Formula & Case & Theory & Remark & Median energy of its other sites above the most stable [eV] \\
\hline
added helium atom in amorphous WN & mean over cells & r²SCAN on a learned potential's geometries & a learned potential made the glass; too high, as those sites weren't relaxed in DFT & 2.55 \\